Compound	Space group	Functional	Magnetization M [Bohr magnetons per atom]
Gd₂AsO₂	I4/mmm	SCAN+rVV10	2.8